Computed values

DFT-r2SCAN run on amorphous oxide with a metal composition of In:Ga:Zn = 2:1:1, O atom (bonded to 3 In and 1 Zn; 3.24 Å from the defect) at interstitial H (charge -1; as a hydroxyl; nearest metals In at 2.5 Å, Zn at 2.6 Å, Ga at 2.6 Å, In at 2.6 Å and In at 3.0 Å) (remark: not checked against measurements; a learned potential made the glass; it may ionize in a larger cell; metals trap two of the electrons, and in HSE06 such forms are almost never as stable as charge +1; includes a lasting rearrangement of the glass; without the cell's charged background, about 0.2 eV higher per unit of positive charge; with the core hole its sign may differ) finished: initial-state O 1s core-level binding energy shift relative to the O average in the defect-free film = 0.04 eV, initial-state chemical shift of the O 1s XPS binding energy from the same atom's defect-free value = 0.02 eV
PBEsol (partly with r2SCAN force constants) + T-matrix and Boltzmann transport run on 3C-SiC (F-43m), Fe on C's site, charge +1, 1 unpaired electron, Fe relaxed off the site, like an interstitial beside a vacancy, no free-carrier scattering, 1e20 defects/cm³ (remark: the same calculation in r2SCAN missed its lab check on dopants that give free carriers; the defect's scattering is probably a little low; leaves out scattering by the defect's spin or reorientation; may not be converged in the phonon mesh; from a small supercell, whose images affect the defect strongly; rough, as it relaxed to another structure than r2SCAN's; that move may be an artifact of one k-point; sensitive to a small gap between the defect's levels) finished: thermal conductivity (lattice part, 200 K) = 206 W m⁻¹ K⁻¹, thermal conductivity (lattice part, 400 K) = 122 W m⁻¹ K⁻¹, thermal conductivity (lattice part, 600 K) = 90.9 W m⁻¹ K⁻¹
TASK on r2SCAN+rVV10 geometries run on ferroelectric Pca2_1 Hf0.5Zr0.5O2(001) film sandwiched between W(110) electrodes under short-circuit conditions, 8 cation planes thick, ordered alloy, bcc W strained to fit the film, abrupt single-domain model, polarization counted from cubic fluorite, with W in place of all the outermost cations and 1 O added for each outermost cation at its top interface, polarized away from the top interface (remark: the same calculation in HSE06 missed its lab check; the film became distorted at an interface) finished: electron Schottky barrier height with polarization pointing away from the interface = 2.76 eV, φBn at the interface where P points from the film into the electrode = 2.40 eV, hole Schottky barrier height with polarization pointing away from the interface = 2.62 eV, EF − EV at the interface that the polarisation points towards = 2.98 eV
DFT (LDA) run on w-GaN:Dy with Dy at 33.3% of cation sites, stress-free, one quasi-random Ga32Dy16N48 cell, single domain (remark: not checked against measurements) finished: elastic constant C11 = 239 GPa, elastic constant C12 = 131 GPa, elastic constant C13 = 123 GPa, elastic constant C33 = 222 GPa, elastic constant C44 = 61 GPa